crystal	case	theory	remark	E<sub>ads</sub> of the molecule (negative = bound) [eV]
a-SiO<sub>2</sub> with a surface OH coverage of 4.1 per nm²	(cyclopentadienyl)tris(dimethylamido)hafnium adsorbed on a full inhibitor layer of butylphosphonic acid (bound by BuPO3H2 + OH* → PC4H10O3* + H2O; 3.4 per nm²), less one molecule per cell,, surface cell area 1.45 nm²	optB88-vdW//r2SCAN+rVV10	not checked against measurements; one patch of a glass that a learned potential made; the slab has a lower form	-1.40